First-principles data

Ge(111), with one H on each top Ge atom, reaction Ge-H* + TiCl4 → Ge-TiCl3* + HCl (ligand exchange on a hydrogen-ended surface), 1.25 nm² cell by transition-state theory on rev-vdW-DF2//r²SCAN+rVV10 (remark: not checked against measurements) -> log10 of the rate in s⁻¹ per unoccupied site for gas-phase reactant at 1 Torr crossing the barrier at 100 °C -15.7, log10 of the rate in s⁻¹ per unoccupied site for gas-phase reactant at 1 Torr crossing the barrier at 200 °C -12.0, log10 of the rate in s⁻¹ per unoccupied site for gas-phase reactant at 1 Torr crossing the barrier at 300 °C -9.6, log10 of the rate in s⁻¹ per unoccupied site for gas-phase reactant at 1 Torr crossing the barrier at 400 °C -7.9, log10 of the surface reaction rate constant in s⁻¹, starting from the adsorbed state, at 100 °C -7.9, log10 of the surface reaction rate constant in s⁻¹, starting from the adsorbed state, at 200 °C -3.6
Ge (Fd-3m) substitutionally doped with 1.4×10²¹ cm⁻³ V (3.12 at.%), periodic array of neutral dopants, at the undoped r2SCAN lattice, site symmetry -43m by DFT-r2SCAN (remark: not checked against measurements) -> average V nearest-neighbor distance 2.469 Å, V displacement from the substitutional site 0.00 Å, total magnetic moment per dopant 2.11 μ_B, mean bond distance between the atom to be replaced and its first neighbours in the perfect host crystal 2.458 Å